{"compound": "SiF2I(ads) → SiF2(ads) + I(ads) on NiSi(010) (Ni/Si termination, b < a < c)", "method": "harmonic transition-state theory on r2SCAN+rVV10//rev-vdW-DF2", "remark": "the same calculation in rev-vdW-DF2 missed its lab check on barriers", "lg(k_fwd/s⁻¹) at 200 °C": 10.8, "lg(k_fwd/s⁻¹) at 300 °C": 11.1, "lg(k_fwd/s⁻¹) at 400 °C": 11.4, "log10 of the backward rate constant in site⁻¹ s⁻¹ at 300 °C and unit coverages": 5.0}
{"compound": "the reaction CH3N(CH3)CH2C(CH3)(O)O* → CH3N(CH3)CHC(CH3)(O)O* + H* on Cu(111)", "method": "harmonic transition-state theory on r2SCAN+rVV10//rev-vdW-DF2", "remark": "the same calculation in rev-vdW-DF2 missed its lab check on barriers", "lg(k_fwd/s⁻¹) at 200 °C": 4.5, "lg(k_fwd/s⁻¹) at 300 °C": 6.3, "lg(k_fwd/s⁻¹) at 400 °C": 7.5, "log10 of the backward rate constant in site⁻¹ s⁻¹ at 300 °C and unit coverages": 10.4}
{"compound": "decomposition of surface-bound CHC to surface-bound C2 and hydrogen adatom on Ru(10-11)", "method": "harmonic transition-state theory on optB88-vdW//rev-vdW-DF2", "remark": "the same calculation in rev-vdW-DF2 missed its lab check on barriers", "lg(k_fwd/s⁻¹) at 200 °C": -1.2, "lg(k_fwd/s⁻¹) at 300 °C": 1.3, "lg(k_fwd/s⁻¹) at 400 °C": 3.1, "log10 of the backward rate constant in site⁻¹ s⁻¹ at 300 °C and unit coverages": 4.5}
{"compound": "the reaction SiFI2* → SiI2* + F* on Si-terminated PtSi(011) (axes b < a < c)", "method": "harmonic transition-state theory on r2SCAN+rVV10//rev-vdW-DF2", "remark": "the same calculation in rev-vdW-DF2 missed its lab check on barriers", "lg(k_fwd/s⁻¹) at 200 °C": 4.7, "lg(k_fwd/s⁻¹) at 300 °C": 6.0, "lg(k_fwd/s⁻¹) at 400 °C": 6.9, "log10 of the backward rate constant in site⁻¹ s⁻¹ at 300 °C and unit coverages": 2.2}